Ba₂RuO₃N [Immm] / r2SCAN / modulus of rigidity: 63 GPa / Young's modulus: 163 GPa
CsClO4 [P4/nmm] / r2SCAN / modulus of rigidity: 8 GPa / Young's modulus: 21 GPa
defect chalcopyrite ZnAl₂Se₄ / r2SCAN / modulus of rigidity: 28 GPa / Young's modulus: 69 GPa
α-BeCl₂ / r2SCAN / modulus of rigidity: 5 GPa / Young's modulus: 13 GPa
Fe₃Co₃Rh₂ [R-3m] / r2SCAN / modulus of rigidity: 81 GPa / Young's modulus: 214 GPa
CrAl₃C₃ [R3m] / PBEsol / modulus of rigidity: 68 GPa / Young's modulus: 180 GPa
MnVO₂ [R-3m] / r2SCAN / modulus of rigidity: 65 GPa / Young's modulus: 174 GPa
KBaAs [F-43m] / r2SCAN / modulus of rigidity: 12 GPa / Young's modulus: 30 GPa
YMn₃Co₂ [Cmmm] / r2SCAN / modulus of rigidity: 60 GPa / Young's modulus: 150 GPa
Fe₃CrO₆ [Cm] / r2SCAN+U / modulus of rigidity: 62 GPa / Young's modulus: 164 GPa
MnTiGeO₆ [Pmn2₁] / r2SCAN+U / modulus of rigidity: 133 GPa / Young's modulus: 337 GPa
MnVO3 [Cmcm] / r2SCAN+U / modulus of rigidity: 27 GPa / Young's modulus: 75 GPa